r²SCAN+rVV10 gives a substrate-free HfO2 film with a thickness of 6 cation layers, cut parallel to the (001) plane of the polar Pca21 crystal (ε_biaxial = -3%, bare slab, polar axis ∥ [001], +/− faces defined by as-cut P) (remark: not checked against measurements) an excess energy of the equally strained parent bulk over the zero-strain bulk monoclinic polymorph (P21/c) of 145.9 meV per cation. r²SCAN on r²SCAN+rVV10 geometries predicts that a substrate-free Hf0.5Zr0.5O2 film with a thickness of 6 cation layers, cut parallel to the (100) plane of the polar Pca21 crystal (polar axis: c, cation order: alternating Hf/Zr planes, biaxial strain: +1.5%, adsorbates: none) (remark: not checked against measurements) has an excess energy of the equally strained parent bulk over the zero-strain bulk monoclinic polymorph (P21/c) of 69.1 meV per cation. r²SCAN on r²SCAN+rVV10 geometries gives a substrate-free ZrO2 film with a thickness of 8 cation layers, cut parallel to the (101) plane of the polar Pca21 crystal (clean slab at +1.5% equibiaxial strain, polar axis along [001]) (remark: not checked against measurements) an excess energy of the equally strained parent bulk over the zero-strain bulk monoclinic polymorph (P21/c) of 61.4 meV per cation.